Calculated properties

compound & system & method & remark & thermodynamic transition level ε(+1/0) relative to the Si valence band maximum [eV] \\
\hline
O vacancy near the interface of HfO2/SiO2 on Si(001) (model 2) & 4.6 Å into the amorphous HfO2 from interface 3, the second interface of SiO2 with HfO2, at a site bonded to 3 Hf & r2SCAN & one site in one model; one charge is only metastable; the glass itself may hold the carrier; not converged with the cell's size; the same calculation in HSE06 missed its lab check & 1.01 \\